Computed values

| Compound | System | Theory | Remark | Formation energy from 0.75 rutile TiO₂ and 0.25 rutile GeO₂ [meV per formula unit] |
|---|---|---|---|---|
| rutile-type TiO₂–GeO₂ superlattice with (001) interfaces | alternating 3 and 1 cation planes, zero stress | DFT-LDA | not checked against measurements | 63.9 |
| rutile-type TiO₂–GeO₂ superlattice with (100) interfaces | alternating 3 and 1 cation planes, zero stress | DFT (PBEsol) | not checked against measurements | 2.9 |